First-principles data

optB88-vdW run on monoclinic Ge2SSe [P21/m] finished: relative energy E_rel (reference: Pmn21 ordering) = -1.548 meV/atom
DFT-PBE run on InGaAs2 [Aem2] (remark: doubtful: it includes the strain energy of another functional's geometry) finished: relative energy E_rel (reference: Pmn21 ordering) = -2.348 meV/atom
GFN1-xTB (tight binding) run on monoclinic GaAlAs2 [Cm], Cm ordering finished: relative energy E_rel (reference: Pmn21 ordering) = -0.644 meV/atom
r2SCAN+D3(BJ) run on Ga3PAs2 [Pmm2] (remark: doubtful: it includes the strain energy of another functional's geometry) finished: relative energy E_rel (reference: Pmn21 ordering) = 0.487 meV/atom
PET-MAD-S 1.6 (machine-learned potential) run on Sn2SSe [P21/m] (remark: doubtful: it relaxed to a cell whose proportions differ from the given one's by over 8%) finished: relative energy E_rel (reference: Pmn21 ordering) = -0.223 meV/atom
RPBE run on monoclinic MgZn3O4 [Pm] (remark: doubtful: it includes the strain energy of another functional's geometry) finished: relative energy E_rel (reference: Pmn21 ordering) = -1.978 meV/atom
SevenNet-l3i5 (machine-learned potential) run on monoclinic GeSiO4 [P21/c] finished: relative energy E_rel (reference: Pmn21 ordering) = -8.778 meV/atom